Computed values

## Nb₃As₂ (P4/m, tetragonal)
SevenNet-l3i5 (machine-learned potential) results
G_VRH: 58.68 GPa
Hill-averaged Young's modulus: 157.5 GPa
C11: 246.3 GPa
C12: 129.9 GPa
C13: 134.2 GPa
C33: 211.4 GPa

## Ca₈Sn₃GeP₈ (P1, triclinic)
PET-OMat-S (machine-learned potential) results
G_VRH: 20.86 GPa
Hill-averaged Young's modulus: 53.19 GPa
Hill-averaged Poisson ratio: 0.275
longitudinal sound velocity vl (polycrystalline): 4.593 km s⁻¹
S-wave velocity of the polycrystalline material: 2.559 km s⁻¹
θD from the mean sound velocity: 286.4 K

## 1T-ZrSe2 (P-3m1)
r²SCAN+D3(BJ) results
G_VRH: 24.06 GPa
Hill-averaged Young's modulus: 58.60 GPa
C11: 118.5 GPa
C12: 24.34 GPa
C13: 8.91 GPa

## CaZrO₃ (P4/mbm, tetragonal)
MACE-MPA-0 (machine-learned potential) results
G_VRH: 83.35 GPa
Hill-averaged Young's modulus: 211.6 GPa
C11: 215.2 GPa
C12: 109.7 GPa
C13: 94.07 GPa
C33: 379.8 GPa
measured: CaZrO3 (Pnma): Young's modulus = 180 GPa (ceramic)